Computed values

Calculations on Cr2MnZnF8 (space group No. 12) with r2SCAN (remark: not the ground state) yield an enthalpy of formation of -2.71 eV per atom.
Calculations on a HfMn2P2(100) slab (space group No. 139) (7.6 Å thick layer) with r²SCAN+rVV10 (remark: doubtful: the run may have ended in a false, metastable or unconverged electronic or spin state) yield a magnetic moment of 1.10 Bohr magnetons per atom.
With r²SCAN+D3(BJ)-ATM, we obtain for a substitutional As impurity at the Se site (AsSe) (site 5 of 5) in Zr2Sn3S5Se5 (space group No. 156) (1/15 substitution) (remark: doubtful: it includes the strain energy of another functional's geometry) a substitution energy of 2.44 eV.
Calculations on a Ni3Ge(100) slab (space group No. 139) (7.2 Å thick layer) with r2SCAN yield an average DOS within approximately ±0.2 eV of the Fermi level of 1.113 states/eV per atom.
Calculations on a substitutional Ta impurity at the Hf site (TaHf) in HfMoGa6 (space group No. 123) (1/4 substitution) with WC yield an average DOS within approximately ±0.4 eV of the Fermi level of 0.423 states/eV per atom.
Calculations on a Mg2Ag3In(11-20) slab (space group No. 164) (9.4 Å thick layer) with LDA (remark: doubtful) yield an average DOS within approximately ±0.2 eV of the Fermi level of 0.403 states/eV per atom.
Calculations on a substitutional Cr impurity at the Mn site (CrMn) in MnCoO4 (space group No. 12) (1/6 substitution) with HISS yield a calculated maximum bandgap in the neighbourhood of the Fermi energy of 2.821 eV, a calculated ε(lowest unoccupied) − ε(highest occupied) of 2.821 eV, a net spin magnetic moment per cell of 23 μB and a largest on-site spin moment of 2.832 μB.
Calculations on a Zn-for-B substitution in CuBC4N4 (space group P-43m, no. 215) (1 out of 4) with r2SCAN yield an a-axis lattice constant of 5.506 Å, a ⟨d⟩ from the doped site to its 4 NNs of 1.980 Å and a relative change in volume per atom of 6.800 %.
With r²SCAN+D3(BJ)-ATM, we obtain for HfSnS4 (space group C2/m) a calculated maximum bandgap in the neighbourhood of the Fermi energy of 0.560 eV and a calculated ε(lowest unoccupied) − ε(highest occupied) of 0.560 eV.
Calculations on a Ti4GaAlN2(11-20) slab (space group No. 187) (7.4 Å thick layer) with BEEF-vdW yield a work function Φ of 3.59 eV.
With HSE06, we obtain for a BaCuMnSe3(110) slab (space group No. 63) (3.8 Å thick layer) an electron affinity of 4.51 eV.
With r²SCAN+rVV10, we obtain for a substitutional Bi impurity at the Sn site (BiSn) (6-fold site) in CuMn2Sn2 (space group No. 13) (1/12 substitution) an average DOS within approximately ±0.4 eV of the Fermi level of 0.523 states/eV per atom, a spin polarisation near the Fermi level of -27.55 %, a net spin magnetic moment per cell of 39.42 μB and a largest on-site spin moment of 3.660 μB.